{"formula": "In2PAs", "sg": "P-3m1", "case": "P-3m1 order with 25% unlike pairs", "xc": "SCAN+rVV10", "remark": "doubtful: it includes the strain energy of another functional's geometry", "ΔE relative to the P-3m1 ordered structure (12% unlike pairs) [meV/atom]": -1.113}